Computed values

O diffusion along the Σ13 (510)[001] symmetric tilt grain boundary in bcc Mo / r2SCAN meta-GGA (remark: this method missed its lab check; the saddle lies below the minimum in this method, so it's no true barrier) / activation energy in the easiest direction minus the bulk value 0.66 eV / effective boundary activation energy with segregation, Q_gb + E_seg, minus the bulk activation energy (lowest-Q direction) -1.98 eV
grain boundary diffusion of Ge along the Σ7 (321)[-111] symmetric tilt boundary in fcc Au / r2SCAN meta-GGA (remark: this method missed its lab check; may depend on the cell's width) / activation energy in the easiest direction minus the bulk value 0.04 eV / effective boundary activation energy with segregation, Q_gb + E_seg, minus the bulk activation energy (lowest-Q direction) -0.55 eV